With LDA, we obtain for UGa (space group P-6m2) a formation energy of -0.09 eV per atom.
Calculations on TaW₂Mo₅ (space group P4/mmm) with TPSS yield a formation energy of -0.07 eV per atom.
With PBEsol, we obtain for TaAu₂ (space group Cmmm) a formation energy of 0.08 eV per atom.
Calculations on Ba₂CuP₂ (space group Cmc2₁) with PET-OMAD-S (machine-learned potential) yield a formation energy of -0.74 eV per atom.
Calculations on La₂AlInO₆ (space group R-3) with SevenNet-0 (machine-learned potential) yield a formation energy of -2.90 eV per atom.
Calculations on Ta₂MoS₂Se₄ (space group P3m1) with vdW-DF2 yield a formation energy of -0.74 eV per atom.
Calculations on SnGeO₄ (space group I-4m2) with PBEsol yield a formation energy of -1.62 eV per atom.
With r2SCAN, we obtain for Pb2SiC (space group R3m) a formation energy of 0.63 eV per atom.